{"compound": "C12H32Er2O22", "space_group": "No. 2", "method": "r2SCAN+rVV10", "O 2p orbital occupancy per atom": 4.8, "VBM-referenced center of mass of the occupied O 2p partial DOS [eV]": -2.80}